r²SCAN run on MgCd2Se2S (space group Cmc21), (010) surface finished: surface energy = 0.4 J/m^2
HSE06 run on ZnHgMg₂Se₄ (space group I4̄2m), neutral Se vacancy (V_Se), in the selenium-rich limit finished: defect formation enthalpy ΔHf = 2.7 eV
r²SCAN run on rocksalt InN finished: theoretical density = 8.48 g/cm^3, cohesive energy of the solid = 3.52 eV atom⁻¹ [lab value: InN (wurtzite, P63mc): density 6.88 g/cm³ (300 K), cohesive energy 3.99 eV per atom]
the study of a defect (r²SCAN, against HSE06's band edges) run on MgP₂ (space group Pna2₁), Ti-on-P substitution (Ti_P) finished: formation energy of the defect with the Fermi level at mid-gap, under growth conditions that favour it = 3.50 eV, defect formation energy at mid-gap on the lowest-energy site under the most favorable growth conditions = 3.50 eV
r²SCAN run on Al₂Co₃B₂ (space group Cmmm) finished: magnetization M = 0.3 μB per atom
r²SCAN run on KMg2Cd2As3 (space group R-3m) finished: formation energy from the elements = -0.6 eV atom⁻¹
HSE06 run on V₂CsBr₆ (space group P3̄1m) finished: calculated band gap = 1.1 eV
r²SCAN run on GaPt₅Zr (space group P4/mmm) finished: formation energy from the elements = -0.9 eV atom⁻¹
r²SCAN run on Cr4Re (space group I4/m), (130) surface finished: surface energy = 2.8 J/m^2
GGA-PBEsol run on Zn₂Ni₆B (space group Fm3̄m) finished: volume per atom = 11 Å³ per atom
r²SCAN run on Ba₄NaB₃N₆ (space group Im3̄m), neutral N vacancy (V_N), in the nitrogen-rich limit finished: defect formation enthalpy ΔHf = 4.0 eV
r²SCAN+rVV10 run on Ti₆AgS₁₂ (space group P3̄1m) finished: magnetization M = 0.0 μB per atom
r²SCAN run on Ca2Pt2Ga (space group C2/c), (111) surface finished: surface energy = 1.1 J/m^2
r²SCAN+rVV10 run on CdLi₂SiSe₄ (space group I4̄) finished: theoretical density = 4.09 g/cm^3, ΔE vs. competing phases = 7 meV per atom, cohesive energy of the solid = 3.47 eV atom⁻¹
r²SCAN run on Hf2Ni3Rh3 (space group Pmmm) finished: formation energy from the elements = -0.7 eV atom⁻¹
HSE06 run on stannite-type InZn₂CuS₄ finished: calculated band gap = 2.0 eV
r²SCAN run on CaSe3 (space group P-421m), (100) surface finished: ionization potential (IP) = 5.8 eV
DD-r²SCANH with spin-orbit coupling run on ordered Mg₀.₂₅Cd₀.₇₅O (space group P4̄3m) finished: Eg^dir − Eg (DD-r2SCANH) = 0.00 eV
the study of doping limits (r²SCAN+rVV10, against HSE06's band edges) run on NaInTe2 (space group I4/mcm) finished: n-type doping limit (E_CBM − EF) = 0.16 eV, p-type Fermi-level pinning energy above the valence-band maximum = -0.11 eV
r²SCAN run on Ac₄GeTe₃ (space group Cmmm) finished: formation energy from the elements = -1.7 eV atom⁻¹
r²SCAN run on Ti₅ZnN₆ (1 0 1̄) surface (space group C2/m) finished: work function Φ = 2.8 eV
the study of a defect (r²SCAN, along one configuration coordinate) run on SnS₂ (space group Fd3̄m), Co-on-Sn substitution (Co_Sn) finished: defect Huang-Rhys factor S = 193.7
r²SCAN+D4 run on BiLaOSe₂ (space group P4/nmm) finished: theoretical density = 6.93 g/cm^3, ΔE vs. competing phases = -5 meV per atom
rev-vdW-DF2 run on LaCoSi (space group P4/nmm) finished: volume per atom = 19 Å³ per atom